First-principles data

OFR2 run on Al3InSc3N7 (Cm), neutral Al vacancy defect (VAl) (site 3 of 3), 42-atom supercell, referenced to the pure elements (remark: doubtful: it includes the strain energy of another functional's geometry) finished: defect formation enthalpy ΔHf = 7.39 eV
r2SCAN run on Pd3Sr2Ge (R-3m), neutral antisite Ge on the Pd sublattice (GePd), 24-atom supercell, referenced to the pure elements finished: defect formation enthalpy ΔHf = 0.66 eV
r2SCAN run on NbTaLi2O6 (Pmm2), neutral antisite Nb on the Ta sublattice (NbTa), 40-atom supercell, referenced to the pure elements finished: defect formation enthalpy ΔHf = 0.71 eV
HSE06 run on La5B2N4O2 (P-1), neutral O vacancy defect (VO), 26-atom supercell, referenced to the pure elements (remark: doubtful: it includes the strain energy of another functional's geometry) finished: defect formation enthalpy ΔHf = 6.13 eV
LDA run on MoW2TaAs6 (Cm), neutral W vacancy defect (VW) (8-fold site), 30-atom supercell, referenced to the pure elements (remark: doubtful: it includes the strain energy of another functional's geometry) finished: defect formation enthalpy ΔHf = 2.27 eV
LDA run on TiSnS2Se2 (P-3m1), neutral Ti vacancy, 54-atom cell, from the pure elements finished: defect formation enthalpy ΔHf = 6.30 eV
PET-OMat-S (machine-learned potential) run on CaCuSb (P63/mmc), neutral Sb vacancy, 24-atom cell, from the pure elements finished: defect formation enthalpy ΔHf = 3.14 eV
PET-OMat-S (machine-learned potential) run on La2Ru3Ni (R-3m), neutral Ni vacancy, 24-atom cell, from the pure elements finished: defect formation enthalpy ΔHf = 1.34 eV
r2SCAN run on Cr2Ta2C3 (P-1), neutral He interstitial, 35-atom cell, from the pure elements finished: defect formation enthalpy ΔHf = 3.61 eV
r2SCAN+D3(BJ) run on Hf8C3N3S2 (P-3m1), neutral antisite C on the S sublattice (CS), 48-atom supercell, referenced to the pure elements (remark: doubtful) finished: defect formation enthalpy ΔHf = 2.12 eV
r2SCAN+rVV10 run on Mo3NbS2Se6 (Cm), neutral antisite Se on the Mo sublattice (SeMo) (site 1 of 3), 24-atom supercell, referenced to the pure elements (remark: doubtful: it includes the strain energy of another functional's geometry) finished: defect formation enthalpy ΔHf = 5.41 eV
r2SCAN+rVV10 run on Ni6Pd3FeMn2 (Amm2), neutral Ni vacancy defect (VNi) (next to 2 Fe, 2 Mn, 4 Ni and 4 Pd), 24-atom supercell, referenced to the pure elements (remark: doubtful: it includes the strain energy of another functional's geometry) finished: defect formation enthalpy ΔHf = 1.86 eV